{"compound": "AlCd2AgTe4", "space_group": "I-42m, tetragonal", "system": "Ag on the Cd site, defect formation energy minimized over growth conditions", "method": "r²SCAN+rVV10 with HSE06 band edges", "formation energy with Fermi level at valence band top (charge 0) [eV]": 0.82, "formation energy with Fermi level at valence band top (charge -1) [eV]": 0.96}
{"compound": "RbBSe3", "space_group": "P2_1/c, monoclinic", "system": "N at the Se position, site 4e, (x, y, z) = (0.04, 0.69, 0.86), μ limit with the lowest defect E_form", "method": "r²SCAN+rVV10 with HSE06 band edges", "formation energy with Fermi level at valence band top (charge +1) [eV]": 3.19, "formation energy with Fermi level at valence band top (charge 0) [eV]": 3.06, "formation energy with Fermi level at valence band top (charge -1) [eV]": 3.88}
{"compound": "ilmenite zinc metastannate", "system": "Al at the Sn position, defect formation energy minimized over growth conditions", "method": "r²SCAN with HSE06 band edges", "remark": "further charges may be stable", "formation energy with Fermi level at valence band top (charge +1) [eV]": 2.17, "formation energy with Fermi level at valence band top (charge 0) [eV]": 1.98, "formation energy with Fermi level at valence band top (charge -1) [eV]": 3.19}
{"compound": "trilithium heptaphosphide", "space_group": "P2_12_12_1, orthorhombic", "system": "P vacancy, at (0.03, 0.94, 0.57) on Wyckoff site 4a, growth optimized to form this defect", "method": "r²SCAN with HSE06 band edges", "remark": "further charges may be stable", "formation energy with Fermi level at valence band top (charge -3) [eV]": 7.21}
{"compound": "lithium boron nitride", "space_group": "P2_1/c, monoclinic", "system": "H in an interstitial position, defect formation energy minimized over growth conditions", "method": "r²SCAN with HSE06 band edges", "formation energy with Fermi level at valence band top (charge +1) [eV]": -0.70, "formation energy with Fermi level at valence band top (charge 0) [eV]": 2.81, "formation energy with Fermi level at valence band top (charge -1) [eV]": 4.67}
{"compound": "La4N2Se3", "space_group": "C2/c, monoclinic", "system": "Se interstitial, defect formation energy minimized over growth conditions", "method": "r²SCAN+rVV10 with HSE06 band edges", "formation energy with Fermi level at valence band top (charge +2) [eV]": 1.77, "formation energy with Fermi level at valence band top (charge +1) [eV]": 3.00, "formation energy with Fermi level at valence band top (charge 0) [eV]": 3.33, "formation energy with Fermi level at valence band top (charge -1) [eV]": 5.23, "formation energy with Fermi level at valence band top (charge -2) [eV]": 6.65}
{"compound": "Nb2Li8O9", "space_group": "P-1, triclinic", "system": "O vacancy, 2i site at (0.42, 0.36, 0.06), under the growth conditions most favorable for the defect", "method": "r²SCAN with HSE06 band edges", "remark": "further charges may be stable", "formation energy with Fermi level at valence band top (charge +2) [eV]": -6.06, "formation energy with Fermi level at valence band top (charge +1) [eV]": -2.33, "formation energy with Fermi level at valence band top (charge 0) [eV]": 1.97}
{"compound": "In2Te2Se", "space_group": "Cc", "system": "interstitial H, in the growth that favours it most", "method": "r²SCAN+rVV10 with HSE06 band edges", "formation energy with Fermi level at valence band top (charge +1) [eV]": 0.19, "formation energy with Fermi level at valence band top (charge 0) [eV]": 1.84, "formation energy with Fermi level at valence band top (charge -1) [eV]": 2.84, "formation energy with Fermi level at valence band top (charge -2) [eV]": 5.06}
{"compound": "wurtz-stannite GaCd2AgS4", "system": "Eu at the Cd position, defect formation energy minimized over growth conditions", "method": "r²SCAN with HSE06 band edges", "formation energy with Fermi level at valence band top (charge +1) [eV]": 0.08, "formation energy with Fermi level at valence band top (charge 0) [eV]": 0.94}
{"compound": "zinc-blende ZnTe", "system": "Te vacancy, defect formation energy minimized over growth conditions", "method": "r²SCAN+rVV10 with HSE06 band edges", "formation energy with Fermi level at valence band top (charge +2) [eV]": 0.77, "formation energy with Fermi level at valence band top (charge +1) [eV]": 2.09, "formation energy with Fermi level at valence band top (charge 0) [eV]": 2.47}
{"compound": "beta-strontium cyanamide", "space_group": "R-3m, rhombohedral", "system": "Y at the Sr position, defect formation energy minimized over growth conditions", "method": "r²SCAN with HSE06 band edges", "formation energy with Fermi level at valence band top (charge +1) [eV]": -2.16, "formation energy with Fermi level at valence band top (charge -1) [eV]": 6.10}
{"compound": "barium hexafluorostannate", "space_group": "R-3, rhombohedral", "system": "K at the Ba position, defect formation energy minimized over growth conditions", "method": "r²SCAN with HSE06 band edges", "remark": "further charges may be stable", "formation energy with Fermi level at valence band top (charge +1) [eV]": 1.90, "formation energy with Fermi level at valence band top (charge 0) [eV]": 1.14, "formation energy with Fermi level at valence band top (charge -1) [eV]": 3.40}